{"compound": "hydroxylated (101) face of α-cristobalite SiO2 with 4.9 OH nm⁻² present as single silanols", "system": "band of the symmetric C-H stretch of CH3 bonded to Hf (one mode per cell) at the reacting site after the step O-H* + Hf(MeCp)2Me(OMe) → O-Hf(MeCp)Me(OMe)* + MeCpH, lateral cell size 1.6 nm²", "method": "rev-vdW-DF2", "remark": "not checked against measurements; the product may have lower forms", "infrared intensity (per cell, field normal to the surface) [km/mol]": 0.1}